Computed values

With ωB97X-D3(BJ), we obtain for the gas-phase ligand exchange NbF5 + BH3 → NbHF4 + BH2F a reaction entropy ΔSr (298 K, 1 bar) of 23.8 J/(mol K) and a ZPE contribution to the enthalpy of reaction of 4.2 kJ/mol.

With hybrid DFT (HSE06), we obtain for the N_O–Si_Ga pair in β-Ga2O3 [C2/m, monoclinic] (ground-state structure at each charge state q) (remark: the pair may not be bound; not checked against measurements) a relaxation volume of the defect with charge +1, electron chemical potential at the VBM of -2.6 Å3 and a relaxation volume in charge state +1 with the Fermi level at the conduction band minimum of 4.8 Å3.

Calculations on the reaction Ru(tmm)(CO)3 → C7H5O3Ru* + H* (by C-H scission; Ru(tmm)(CO)3 = tricarbonyl(trimethylenemethane)ruthenium) on Cu2O(100) with 5.6 bridging OH/nm² (model of native copper oxide) (cell footprint 1.43 nm²) with r²SCAN+rVV10 (remark: this method missed its lab check on barriers; a lower path may exist) yield a reaction barrier from the adsorbed state of 1.55 eV and an apparent activation energy relative to the separated reactants of 0.83 eV.

Calculations on the reaction [C4H12NSi]H* + Ru(EtCp)2 → [C4H12NSi]Ru(EtCp)* + EtCpH (Ru(EtCp)2 = bis(ethylcyclopentadienyl)ruthenium) at a full inhibitor layer of bis(dimethylamino)dimethylsilane (bound by SiMe2(NMe2)2 + 2 H* → SiC4H13N* + C2H7N; 2.0 per nm²), less one molecule per cell, on model native oxide of W: a-WO3, 4.1 OH nm⁻² (cell footprint 1.46 nm²) with HSE06-D3(BJ)//r²SCAN+rVV10 (remark: not checked against measurements; a structure isn't fully relaxed; one patch of a glass that a learned potential made) yield a ΔEr for non-interacting reactants going to non-interacting products of 2.11 eV.

With harmonic transition-state theory on r²SCAN+rVV10//rev-vdW-DF2, we obtain for the reaction RhCp(CO)* → Rh(CO)* + (Cp)* on Al/Rh-terminated RhAl(110) (remark: the same calculation in rev-vdW-DF2 missed its lab check on barriers) a lg(k_fwd/s⁻¹) at 200 °C of 3.7, a lg(k_fwd/s⁻¹) at 300 °C of 5.3, a lg(k_fwd/s⁻¹) at 400 °C of 6.5 and a log10(k_rev/s⁻¹) at 300 °C, per site at unit coverages of 10.6.

With rev-vdW-DF2, we obtain for adsorbed Ag cluster of size n = 2 on Si(111) whose top Si atoms each carry one H (most stable structure located, not reacted with the substrate) (remark: the same calculation in r2SCAN+rVV10 missed its lab check) an energy gain per atom on clustering of isolated adatoms (positive if clustering is favourable) of 0.72 eV, an E_detach (one atom to an isolated adatom) of 1.43 eV, a formation energy per metal atom (reference: bulk metal) of 1.58 eV and an average energy per atom needed to remove all atoms of the cluster from the surface to vacuum as free atoms of 1.18 eV.

Calculations on Si3Ge (P-4m2) containing 1.5×10²¹ Te atoms/cm³ in place of 4.17% of the Si atoms (ordered alloy, periodic array of neutral dopants, site beside 2 Si and 2 Ge, at the undoped r2SCAN lattice, site symmetry mm2, no spin-orbit coupling) with HSE06 on r²SCAN geometries (remark: not checked against measurements; another form is close in energy, and other methods may prefer it) yield a Fermi energy measured from the bottom of the conduction band for rigid filling of the undoped host bands with as many electrons of 0.723 eV and a rigid-band DOS at EF of the host at the same n-type carrier concentration of 9.5e+21 per eV per cm³.

With ωB97X-V, we obtain for the reactant complex of the gas-phase ligand exchange Ni(tmeda)Cl2 + Si2H6 → NiH(tmeda)Cl + SiH3SiH2Cl (triplet; tmeda: tetramethylethylenediamine) a total Hirshfeld charge of the reactant 1 fragment of 0.07 e and a Nα − Nβ on the first reactant fragment of 1.95.